[r²SCAN with HSE06's shift] a-Ge–Sb–Se (29 at.% Ge, 33 at.% Sb and 38 at.% Se) (remark: a learned potential made the glass; this method failed a lab check: Tauc gap, between like materials): calculated Tauc optical gap = 0.417 eV
[r²SCAN with HSE06's shift] a-HfYSiZrOx (Hf:Y:Si:Zr = 33:25:24:18) (remark: a learned potential made the glass): calculated Tauc optical gap = 5.57 eV, refractive index at 633 nm = 1.948
[r²SCAN with HSE06's shift] a-Si-Y-O-N (cation ratio Si:Y = 89:11, N/(N+O) = 0.62) (remark: a learned potential made the glass): calculated Tauc optical gap = 4.66 eV, refractive index at 633 nm = 1.886
[r²SCAN with HSE06's shift] amorphous Si61B30Zr9 oxide (remark: a learned potential made the glass): calculated Tauc optical gap = 6.71 eV, refractive index at 633 nm = 1.509
[r²SCAN with HSE06's shift] a-Sb–Te–Se (33 at.% Sb, 35 at.% Te and 32 at.% Se) (remark: a learned potential made the glass; this method failed a lab check: Tauc gap, between like materials): calculated Tauc optical gap = 0.877 eV
[r²SCAN with HSE06's shift] amorphous Al91Zr9 oxynitride with 41% N (remark: a learned potential made the glass): calculated Tauc optical gap = 4.30 eV, refractive index at 633 nm = 1.940
[r²SCAN with HSE06's shift] a-Si-B-O-N (cation ratio Si:B = 79:21, N/(N+O) = 0.33) (remark: a learned potential made the glass): calculated Tauc optical gap = 5.32 eV, refractive index at 633 nm = 1.640
[r²SCAN with HSE06's shift] amorphous tin hafnium silicon oxide (Sn0.5Hf0.3Si0.2O2) (remark: a learned potential made the glass): calculated Tauc optical gap = 3.48 eV, refractive index at 633 nm = 1.948
[r²SCAN with HSE06's shift] amorphous Al84Hf16 oxide (remark: a learned potential made the glass): calculated Tauc optical gap = 6.02 eV, refractive index at 633 nm = 1.749
[r²SCAN with HSE06's shift] amorphous Ge22Sb10Se39Te29 (remark: a learned potential made the glass; this method failed a lab check: Tauc gap, between like materials): calculated Tauc optical gap = 1.02 eV
[r²SCAN with HSE06's shift] amorphous Al67La33 oxynitride with 43% N (remark: a learned potential made the glass): calculated Tauc optical gap = 3.86 eV, refractive index at 633 nm = 2.068
[r²SCAN with HSE06's shift] a-SiBAlOx (Si:B:Al = 52:35:13) (remark: a learned potential made the glass): calculated Tauc optical gap = 7.62 eV, refractive index at 633 nm = 1.473
[r²SCAN with HSE06's shift] amorphous hafnium zirconium silicon oxide (Hf0.54Zr0.32Si0.14O2) (remark: a learned potential made the glass): calculated Tauc optical gap = 5.25 eV, refractive index at 633 nm = 2.045
[r²SCAN with HSE06's shift] amorphous Sc36Ta36Hf23Zr5 oxide (remark: a learned potential made the glass): calculated Tauc optical gap = 5.05 eV, refractive index at 633 nm = 2.113
[r²SCAN with HSE06's shift] amorphous aluminum scandium oxide (Al0.72Sc0.28O1.5) (remark: a learned potential made the glass): calculated Tauc optical gap = 5.90 eV, refractive index at 633 nm = 1.801
[r²SCAN with HSE06's shift] amorphous In54Si20Al16Ga10 oxide (remark: a learned potential made the glass): calculated Tauc optical gap = 3.09 eV, refractive index at 633 nm = 1.877
[r²SCAN with HSE06's shift] amorphous Hf57Al31Ti6Zr6 oxide (remark: a learned potential made the glass): calculated Tauc optical gap = 4.40 eV, refractive index at 633 nm = 2.009
[r²SCAN with HSE06's shift] a-AlBaHfOx (Al:Ba:Hf = 51:39:10) (remark: a learned potential made the glass): calculated Tauc optical gap = 5.27 eV, refractive index at 633 nm = 1.753
[r²SCAN with HSE06's shift] a-AlNaOx (Al:Na = 73:27) (remark: a learned potential made the glass): calculated Tauc optical gap = 5.20 eV, refractive index at 633 nm = 1.590
[r²SCAN with HSE06's shift] amorphous silicon sodium oxide (Na/(Si+Na) = 0.16) (remark: a learned potential made the glass): calculated Tauc optical gap = 6.92 eV, refractive index at 633 nm = 1.458
[r²SCAN with HSE06's shift] a-AlSrHfOx (Al:Sr:Hf = 60:21:19) (remark: a learned potential made the glass): calculated Tauc optical gap = 5.83 eV, refractive index at 633 nm = 1.749
[r²SCAN with HSE06's shift] a-Hf-La-Al-Zr-O-N (cation ratio Hf:La:Al:Zr = 37:31:25:7, N/(N+O) = 0.22) (remark: a learned potential made the glass): calculated Tauc optical gap = 3.97 eV, refractive index at 633 nm = 2.129
[r²SCAN with HSE06's shift] a-Al-Si-O-N (cation ratio Al:Si = 89:11, N/(N+O) = 0.29) (remark: a learned potential made the glass): calculated Tauc optical gap = 4.83 eV, refractive index at 633 nm = 1.794
[r²SCAN with HSE06's shift] amorphous In51Si28Ga21 oxide (remark: a learned potential made the glass): calculated Tauc optical gap = 3.11 eV, refractive index at 633 nm = 1.865